First-principles data

When an unsupported 8-cation-layer Hf₀.₅Zr₀.₅O₂ (011) slab cleaved from the antipolar Pbca phase (indexed on a 10.0 × 5.2 × 5.1 Å cell, Hf and Zr in alternate planes, bare) is calculated with r²SCAN+rVV10 (remark: not checked against measurements), the ECN of cation layer 1 from the higher-vacuum-level face is 4.7, the ECN of cation layer 2 from the higher-vacuum-level face is 6.2, the ECN of cation layer 3 from the higher-vacuum-level face is 6.8, the ECN of cation layer 4 from the higher-vacuum-level face is 6.8, the ECN of cation layer 5 from the higher-vacuum-level face is 6.8 and the ECN of cation layer 6 from the higher-vacuum-level face is 6.8.
When a free-standing HfO₂ slab (parent phase: polar orthorhombic Pca21, orientation: (111), cation layers: 2) (polar axis c, with 1 × (F⁻ added on the positive face and O replaced by F on the negative face) per 45 Å² cell) is calculated with r²SCAN+rVV10 (remark: not checked against measurements), the effective coordination number in cation layer 1, counted from the positively polarized surface is 5.7 and the effective coordination number in cation layer 2, counted from the positively polarized surface is 5.8.